{"formula": "gaseous ZrCpH3", "case": "name: (cyclopentadienyl)trihydridozirconium", "xc": "binary-encounter-Bethe (BEB) theory on G0W0 levels//ωB97X-D3(BJ)", "remark": "not checked against measurements", "Maxwellian electron-impact ionization rate coefficient at Te = 2 eV [m³/s]": 7.1e-16, "Maxwellian electron-impact ionization rate coefficient at Te = 3 eV [m³/s]": 5.3e-15, "Maxwellian electron-impact ionization rate coefficient at Te = 5 eV [m³/s]": 3.1e-14, "Maxwellian electron-impact ionization rate coefficient at Te = 10 eV [m³/s]": 1.4e-13}
{"formula": "gaseous SnHI3", "case": "name: hydridotriiodotin", "xc": "binary-encounter-Bethe (BEB) theory on G0W0 levels//ωB97X-D3(BJ)", "remark": "not checked against measurements", "Maxwellian electron-impact ionization rate coefficient at Te = 2 eV [m³/s]": 1.1e-15, "Maxwellian electron-impact ionization rate coefficient at Te = 3 eV [m³/s]": 8e-15, "Maxwellian electron-impact ionization rate coefficient at Te = 5 eV [m³/s]": 4.5e-14, "Maxwellian electron-impact ionization rate coefficient at Te = 10 eV [m³/s]": 1.9e-13}
{"formula": "gaseous SiI(NMe2)", "case": "name: (dimethylamido)iodosilicon", "xc": "binary-encounter-Bethe (BEB) theory on G0W0 levels//ωB97X-D3(BJ)", "remark": "not checked against measurements", "Maxwellian electron-impact ionization rate coefficient at Te = 2 eV [m³/s]": 9.6e-16, "Maxwellian electron-impact ionization rate coefficient at Te = 3 eV [m³/s]": 6.3e-15, "Maxwellian electron-impact ionization rate coefficient at Te = 5 eV [m³/s]": 3.4e-14, "Maxwellian electron-impact ionization rate coefficient at Te = 10 eV [m³/s]": 1.5e-13}
{"formula": "gaseous GeCl2(OiPr)", "case": "name: dichloro(isopropoxo)germanium", "xc": "binary-encounter-Bethe (BEB) theory on G0W0 levels//ωB97X-D3(BJ)", "remark": "not checked against measurements", "Maxwellian electron-impact ionization rate coefficient at Te = 2 eV [m³/s]": 3.7e-16, "Maxwellian electron-impact ionization rate coefficient at Te = 3 eV [m³/s]": 3.5e-15, "Maxwellian electron-impact ionization rate coefficient at Te = 5 eV [m³/s]": 2.5e-14, "Maxwellian electron-impact ionization rate coefficient at Te = 10 eV [m³/s]": 1.4e-13}
{"formula": "gaseous WPhF5", "case": "name: pentafluoro(phenyl)tungsten", "xc": "binary-encounter-Bethe (BEB) theory on G0W0 levels//ωB97X-D3(BJ)", "remark": "not checked against measurements", "Maxwellian electron-impact ionization rate coefficient at Te = 2 eV [m³/s]": 3.7e-16, "Maxwellian electron-impact ionization rate coefficient at Te = 3 eV [m³/s]": 3.2e-15, "Maxwellian electron-impact ionization rate coefficient at Te = 5 eV [m³/s]": 2.3e-14, "Maxwellian electron-impact ionization rate coefficient at Te = 10 eV [m³/s]": 1.3e-13}
{"formula": "gaseous SiOF2", "case": "name: difluorooxosilicon", "xc": "binary-encounter-Bethe (BEB) theory on G0W0 levels//ωB97X-D3(BJ)", "remark": "not checked against measurements", "Maxwellian electron-impact ionization rate coefficient at Te = 2 eV [m³/s]": 4.1e-17, "Maxwellian electron-impact ionization rate coefficient at Te = 3 eV [m³/s]": 5e-16, "Maxwellian electron-impact ionization rate coefficient at Te = 5 eV [m³/s]": 4.4e-15, "Maxwellian electron-impact ionization rate coefficient at Te = 10 eV [m³/s]": 3e-14}
{"formula": "gaseous HfF(NMe2)", "case": "name: (dimethylamido)fluorohafnium", "xc": "binary-encounter-Bethe (BEB) theory on G0W0 levels//ωB97X-D3(BJ)", "remark": "not checked against measurements", "Maxwellian electron-impact ionization rate coefficient at Te = 2 eV [m³/s]": 1.9e-15, "Maxwellian electron-impact ionization rate coefficient at Te = 3 eV [m³/s]": 8.3e-15, "Maxwellian electron-impact ionization rate coefficient at Te = 5 eV [m³/s]": 3.4e-14, "Maxwellian electron-impact ionization rate coefficient at Te = 10 eV [m³/s]": 1.3e-13}
{"formula": "gaseous W(CO)(PH3)", "case": "name: carbonyl(phosphine)tungsten", "xc": "binary-encounter-Bethe (BEB) theory on G0W0 levels//ωB97X-D3(BJ)", "remark": "not checked against measurements", "Maxwellian electron-impact ionization rate coefficient at Te = 2 eV [m³/s]": 2.6e-15, "Maxwellian electron-impact ionization rate coefficient at Te = 3 eV [m³/s]": 1.2e-14, "Maxwellian electron-impact ionization rate coefficient at Te = 5 eV [m³/s]": 4.6e-14, "Maxwellian electron-impact ionization rate coefficient at Te = 10 eV [m³/s]": 1.6e-13}